DFT results

When a neutral Fe-on-Ni antisite (next to 4 B, 1 Fe and 10 Ni) in FeNi3B2 (C2) (36-atom cell, from the pure elements) is calculated with DFT-PBEsol, the defect formation enthalpy ΔHf is 0.24 eV.
We ran r2SCAN+D3(BJ) on a neutral O vacancy defect in monoclinic FOP (P21, no. 4) (36-atom supercell, elemental reference states) and found that its defect formation enthalpy ΔHf is 4.05 eV.
We ran r2SCAN+SOC on a neutral Cd vacancy defect (site 2 of 4) in monoclinic Cd2HgTe3 (Cm, no. 8) (36-atom supercell, elemental reference states) (remark: doubtful: it includes the strain energy of another functional's geometry) and found that its defect formation enthalpy ΔHf is 2.37 eV.
We ran DFT-HSE06 on neutral Li at an interstitial site in triclinic Ge3Sn4 (P1, no. 1) (Ge-rich environment, 28 atoms per supercell) (remark: doubtful: it includes the strain energy of another functional's geometry) and found that its defect formation enthalpy ΔHf is -0.22 eV.
When a neutral Hf vacancy in HfGe (Fm-3m) (32-atom cell, Ge-rich) is calculated with DFT-PBEsol, the defect formation enthalpy ΔHf is 2.49 eV.
When a neutral Ga vacancy defect (site 2 of 3) in monoclinic Al2As4Ga3Sb (Cm, no. 8) (30-atom supercell, elemental reference states) is calculated with PET-OMat-S+D3(BJ) (machine-learned potential), the defect formation enthalpy ΔHf is 3.07 eV.
We ran BEEF-vdW on a neutral Cu-on-Rh antisite (next to 4 Al and 4 Cu) in orthorhombic Al3CuRh4 (Pmmm, no. 47) (32-atom supercell, elemental reference states) (remark: doubtful: it includes the strain energy of another functional's geometry) and found that its defect formation enthalpy ΔHf is 0.66 eV.
When a neutral O vacancy defect in trigonal Bi2O6Zn (P-31m, no. 162) (27-atom supercell, elemental reference states) is calculated with DFT-PBEsol, the defect formation enthalpy ΔHf is 0.45 eV.